First-principles data

Formula, Symmetry, System, Method, Remark, Result
TiZrO4(010) surface, P21212, 7.7 Å thin film, PBE, -, ionization energy 6.41 eV
Pd3Pt2, C2/m, -, EAM (force field), -, bulk modulus B 254 GPa
TaLa2AsO8, Cm, -, revPBE, -, V/N 13.5 Å³/atom
Al9NbTi2, P-1, "point defect V_Al^× (site 2 of 4), 24-atom simulation cell", PBE, doubtful: it relaxed to a cell whose proportions differ from the given one's by over 8%, density of states N(E) averaged over approximately EF ± 0.4 eV 0.544 states/eV per atom